The (010) surface of Pb3HgSeTe3 (Amm2) (12.1 Å film) was studied in rSCAN, where its E_vac − E_CBM equals 3.8 eV.

Within PBEsol, a (11-20) surface slab of K2PtC2 (about 10 Å thick (on the ordered crystal's own axes), with Rb for the outermost K) is found to have an E_vac − E_CBM of 1.4 eV.

The (100) surface of Sc5InN6 (C2/m) (14.3 Å film) was studied in PBE, where its E_vac − E_CBM equals 2.9 eV.

The (11-20) surface of CdZnS2 (P3m1) (7.9 Å film) was studied in PBEsol, where its E_vac − E_CBM equals 4.0 eV.

Within r2SCAN, a (11-20) surface slab of InGaNAs (about 7 Å thick (on the ordered crystal's own axes)) is found to have an E_vac − E_CBM of 4.4 eV.

Within TPSS, the (11-20) surface of InGaSb2 (P3m1) (9.1 Å film) is found to have an E_vac − E_CBM of 3.8 eV.

Within PBEsol, the (110) surface of ZrSiO4 (I4_1/amd) (4.6 Å film) is found to have an E_vac − E_CBM of 3.7 eV.

Within PBE, the (11-20) surface of In3Ga2P2As3 (R3m) (6.3 Å film) is found to have an E_vac − E_CBM of 4.5 eV.